DFT results

r²SCAN predicts that BaAg8In4 in I4/mmm has an E_form of -0.11 eV per atom.
r²SCAN predicts that orthorhombic ReSi2Zr in #55 has an E_form of -0.67 eV per atom.
r²SCAN gives monoclinic Ca2NbO6Yb in #7 an E_form of -3.26 eV per atom.
r²SCAN gives ScMgAgAl in F-43m an E_form of -0.28 eV per atom.
r²SCAN gives LaMg3Ag in Pnma an E_form of -0.16 eV per atom.
r2SCAN+rVV10 gives monoclinic Br2O2W in #9 an E_form of -1.56 eV per atom. When Br2O2W (phase not stated) is measured, the formation enthalpy is -170.3 kcal/mol (298 K).
r²SCAN gives orthorhombic Ge4La2Pd4Sr in #71 an E_form of -0.89 eV per atom.
r²SCAN predicts that YCu2AlSi in I4mm has an E_form of -0.53 eV per atom.